[harmonic transition-state theory on r²SCAN+rVV10//rev-vdW-DF2] SiCl2I* → SiCl2* + I* on the Si-terminated TaSi2(10-12) surface (remark: the same calculation in rev-vdW-DF2 missed its lab check on barriers; the surface itself rearranges): log10 of the backward rate constant in s⁻¹ (300 °C, per site at unit coverages) = 8.1
[harmonic transition-state theory on optB88-vdW//rev-vdW-DF2] SiHN(CH3)2* → SiN(CH3)2* + H* on the Si-terminated NbSi2(10-12) surface (remark: the same calculation in rev-vdW-DF2 missed its lab check on barriers): log10 of the backward rate constant in s⁻¹ (300 °C, per site at unit coverages) = 9.2
[harmonic transition-state theory on optB88-vdW//rev-vdW-DF2] reaction Ir(C2H4)2(Cp)* → Ir(cyclo[CCHCHCHCH])(C2H4)2* + H* on Si-terminated IrSi(011) (axes b < a < c) (remark: the same calculation in rev-vdW-DF2 missed its lab check on barriers): log10 of the backward rate constant in s⁻¹ (300 °C, per site at unit coverages) = -4.0, log10 of the reaction probability per collision from the gas (300 °C) = -0.8
[harmonic transition-state theory on r²SCAN+rVV10//rev-vdW-DF2] the reaction Mo((CH3)3CN)N* → MoN* + (CH3)3CN* on Mo/N-terminated β-Mo2N(001) (remark: the same calculation in rev-vdW-DF2 missed its lab check on barriers): log10 of the backward rate constant in s⁻¹ (300 °C, per site at unit coverages) = 9.6
[harmonic transition-state theory on r²SCAN+rVV10//rev-vdW-DF2] CH3C(a) → CH3(a) + C(a) on a tetragonal MoSi2(112) slab terminated by Si (remark: the same calculation in rev-vdW-DF2 missed its lab check on barriers; the surface itself rearranges): log10 of the backward rate constant in s⁻¹ (300 °C, per site at unit coverages) = -4.8
[harmonic transition-state theory on r²SCAN+rVV10//rev-vdW-DF2] reaction CoCp2* → Co(cyclo[CCHCHCHCH])(Cp)* + H* on Co(0001) (remark: the same calculation in rev-vdW-DF2 missed its lab check on barriers; its magnetic state may differ from rev-vdW-DF2's; it probably has a faster way to split): log10 of the backward rate constant in s⁻¹ (300 °C, per site at unit coverages) = -5.7
[harmonic transition-state theory on RPBE//rev-vdW-DF2] dissociation of adsorbed CHOH into adsorbed COH and an adsorbed H atom on Si-terminated PtSi(011) (axes b < a < c) (remark: the surface itself rearranges): log10 of the backward rate constant in s⁻¹ (300 °C, per site at unit coverages) = 2.6
[harmonic transition-state theory on r²SCAN+rVV10//rev-vdW-DF2] SiH2I2(a) → SiH2I(a) + I(a) on CoSi(100)-Co/Si (remark: the same calculation in rev-vdW-DF2 missed its lab check on barriers; it probably has a faster way to split; the slab's lower magnetic state isn't used): log10 of the backward rate constant in s⁻¹ (300 °C, per site at unit coverages) = 6.1, log10 of the reaction probability per collision from the gas (300 °C) = 0.0
[harmonic transition-state theory on RPBE//rev-vdW-DF2] decomposition of adsorbed Rh(CH2CHCH2)3 to adsorbed Rh(CH2CHCH2)2 and adsorbed CH2CHCH2 on Al/Rh-terminated RhAl(110) (remark: only an estimate, as no saddle converged): log10 of the backward rate constant in s⁻¹ (300 °C, per site at unit coverages) = -7.0, log10 of the reaction probability per collision from the gas (300 °C) = -15.4
[harmonic transition-state theory on r²SCAN+rVV10//rev-vdW-DF2] the reaction CCH2CH2CCCHCHC* → CCH2CH2C* + CCHCHC* on Ir(111) precovered with 5.8 O per nm², 1.03 nm² cell (remark: the same calculation in rev-vdW-DF2 missed its lab check on clean surfaces' barriers; the barrier may be too high, as the path starts above the reactants' lowest state; the layer rearranges into a higher form than its reference, and a lower one may exist): log10 of the backward rate constant in s⁻¹ (300 °C, per site at unit coverages) = -2.9
[harmonic transition-state theory on RPBE//rev-vdW-DF2] the reaction hfac* + HCOOH* → Hhfac* + HCOO* on Ru(0001), Hhfac: hexafluoroacetylacetone (enol), hfac: hexafluoroacetylacetonate: log10 of the backward rate constant in s⁻¹ (300 °C, per site at unit coverages) = 7.4
[harmonic transition-state theory on RPBE//rev-vdW-DF2] CH3C(a) → CH3(a) + C(a) on a tetragonal WSi2(112) slab terminated by Si (remark: the surface itself rearranges): log10 of the backward rate constant in s⁻¹ (300 °C, per site at unit coverages) = -4.5
[harmonic transition-state theory on optB88-vdW//rev-vdW-DF2] the reaction Mo(PF2)2(PF3)* → Mo(PF2)(PF3)* + PF2* on Mo(110) (remark: the same calculation in rev-vdW-DF2 missed its lab check on barriers; further bonds break past the saddle): log10 of the backward rate constant in s⁻¹ (300 °C, per site at unit coverages) = 6.7
[harmonic transition-state theory on optB88-vdW//rev-vdW-DF2] decomposition of adsorbed Ir(CH2CHCH2)2 to adsorbed Ir(CH2CHCH2) and adsorbed CH2CHCH2 on Al/Ir-terminated IrAl(110) (remark: the same calculation in rev-vdW-DF2 missed its lab check on barriers; no saddle, and the path may rise further): log10 of the backward rate constant in s⁻¹ (300 °C, per site at unit coverages) = 6.0
[harmonic transition-state theory on RPBE//rev-vdW-DF2] reaction chd* → cyclo[CH2CHCHCHCHCH]* + H* on Si-terminated C49-TiSi2(021) (axes a < c < b), chd: 1,3-cyclohexadiene (remark: the surface itself rearranges): log10 of the backward rate constant in s⁻¹ (300 °C, per site at unit coverages) = 8.4
[harmonic transition-state theory on r²SCAN+rVV10//rev-vdW-DF2] SiH3SiH2SiH2(a) → SiH2SiH2(a) + SiH3(a) at the Si-terminated Mo5Si3(110) surface (remark: the same calculation in rev-vdW-DF2 missed its lab check on barriers): log10 of the backward rate constant in s⁻¹ (300 °C, per site at unit coverages) = 0.3
[harmonic transition-state theory on RPBE//rev-vdW-DF2] surface step Co(PF2)(ads) → Co(ads) + PF2(ads) on CoAl(110) with mixed Al/Co termination (remark: may include the slab's own magnetism; the program warned about an electronic state): log10 of the backward rate constant in s⁻¹ (300 °C, per site at unit coverages) = 6.7
[harmonic transition-state theory on rev-vdW-DF2] the reaction Ni(CH2CHCH2)* → Ni(CH2CHCH)* + H* on Al/Ni-terminated NiAl(110) precovered with 6.4 Al(CH3) per nm², 0.94 nm² cell (remark: this method missed its lab check on clean surfaces' barriers; the layer rearranges into a higher form than its reference, and a lower one may exist; an adsorbed state may be short-lived): log10 of the backward rate constant in s⁻¹ (300 °C, per site at unit coverages) = 12.3
[harmonic transition-state theory on optB88-vdW//rev-vdW-DF2] the reaction H2* → 2 H* on Rh(111) precovered with 7.9 H per nm², 1.01 nm² cell (remark: the same calculation in rev-vdW-DF2 missed its lab check on clean surfaces' barriers): log10 of the backward rate constant in s⁻¹ (300 °C, per site at unit coverages) = 9.2, log10 of the reaction probability per collision from the gas (300 °C, if the layer doesn't block it) = 0.0
[harmonic transition-state theory on optB88-vdW//rev-vdW-DF2] reaction H2O* + O* → 2 OH* on Sc/Si-terminated ScSi(010) (axes c < a < b) (remark: the same calculation in rev-vdW-DF2 missed its lab check on barriers): log10 of the backward rate constant in s⁻¹ (300 °C, per site at unit coverages) = 3.1
[harmonic transition-state theory on optB88-vdW//rev-vdW-DF2] the reaction Al(CH3CH(CH2)CH3)I* → AlI* + CH3CH(CH2)CH3* on Al-terminated Al3Ta(110) (remark: the same calculation in rev-vdW-DF2 missed its lab check on barriers; the surface itself rearranges): log10 of the backward rate constant in s⁻¹ (300 °C, per site at unit coverages) = 11.4
[harmonic transition-state theory on optB88-vdW//rev-vdW-DF2] AlH(CH3)2Cl* + Ti(CH3)Cl2* ⟶ Ti(CH3)2Cl2* + AlH(CH3)Cl* step at the Al-terminated γ-TiAl (110) slab (remark: the same calculation in rev-vdW-DF2 missed its lab check on barriers; close to its periodic image, so may depend on the cell's size; a lower path, on which other bonds change too, may exist; the barrier may be far too high, as the path may not begin at the reactant's lowest pose; only an estimate, as no saddle converged): log10 of the backward rate constant in s⁻¹ (300 °C, per site at unit coverages) = 3.4
[harmonic transition-state theory on rev-vdW-DF2] reaction Ti(N(CH3)2)2Cl* + Al(CH3)3Cl* → Ti(N(CH3)2)2(CH3)Cl* + Al(CH3)2Cl* on Al-terminated Al3Ti(110) (remark: this method missed its lab check on barriers; an adsorbate has partly split): log10 of the backward rate constant in s⁻¹ (300 °C, per site at unit coverages) = 1.5
[harmonic transition-state theory on r²SCAN+rVV10//rev-vdW-DF2] reaction between adsorbed Al(N(CH3)2)3 and adsorbed CuI that yields adsorbed Al(N(CH3)2)3I and an adsorbed Cu atom on the Al-terminated (001) surface of θ-CuAl2 (remark: the same calculation in rev-vdW-DF2 missed its lab check on barriers; the surface itself rearranges; the saddle is only one stage's, and another may be higher; DFT didn't follow the whole path): log10 of the backward rate constant in s⁻¹ (300 °C, per site at unit coverages) = 0.5